Within DFT (r2SCAN), Y3AlN4 (R-3m, #166) is found to have a V/N of 13.1 Å3/atom. VNiGeSi (Pm) was studied in DFT (PBEsol), where its V/N equals 13.5 Å3/atom. Within DFT (PBE), HfZrRuN3 (P21/m, #11) is found to have a V/N of 11.5 Å3/atom. cubic antiperovskite Ba3NAs was studied in PET-OMat-S (machine-learned potential), where its V/N equals 33.0 Å3/atom. Within DFT (PBEsol), B1 SrTe (biaxially strained by -2.4% in the (111) plane) is found to have a V/N of 35.1 Å3/atom. FeCo2NiB2 (Fmm2, #42) (biaxially strained by -1% in the (100) plane) was studied in DFT (PBEsol), where its V/N equals 8.4 Å3/atom. Within GFN1-xTB (tight binding), TiSi3Ge4 (P-43m) is found to have a V/N of 23.9 Å3/atom. Within SevenNet-0 (machine-learned potential), InAl5 (C2/m) (remark: doubtful: it relaxed to a cell whose proportions differ from the given one's by over 8%) is found to have a V/N of 18.7 Å3/atom. Within PET-MAD-S 1.6+D3(BJ) (machine-learned potential), WMoSe2Te2 (P3m1, #156) is found to have a V/N of 22.8 Å3/atom. W4SeTe7 (P3m1, #156) (ε_[1-100] = -3%, uniaxial) was studied in rev-vdW-DF2, where its V/N equals 24.4 Å3/atom. Within PET-OMat-S+D3(BJ) (machine-learned potential), NaCrO2 (C2/m, #12) is found to have a V/N of 10.4 Å3/atom. Pt3IrSi4 (Pm, #6) (biaxially strained by -1.5% in the (001) plane) was studied in DFT (PBE), where its V/N equals 14.8 Å3/atom. GeZrSi2O8 (Amm2) (at 1.5 GPa) was studied in PET-OMat-S (machine-learned potential) (remark: doubtful: it relaxed to a cell whose proportions differ from the given one's by over 8%), where its V/N equals 10.8 Å3/atom. Within MACE-MPA-0 (machine-learned potential), TiNbO4 (P-4m2, #115) (pressure: 1.5 GPa) is found to have a V/N of 10.6 Å3/atom. Zn3Sb2 (Pn-3m, #224) was studied in DFT (r2SCAN), where its V/N equals 24.8 Å3/atom. Within DFT (PBE), Sn2GePb5 (Pmm2) (+1% biaxial strain in the (001) plane) is found to have a V/N of 39.9 Å3/atom.